| compound | case | functional | remark | shortest bond from adsorbate Si to surface W [Å] |
|---|---|---|---|---|
| SiH<sub>2</sub>Cl<sub>2</sub>(ads) on clean W(110) | associative (non-dissociative) adsorption at 0.88 nm⁻² | rev-vdW-DF2 | at best metastable, as a reacted form is lower in r2SCAN+rVV10 | 2.51 |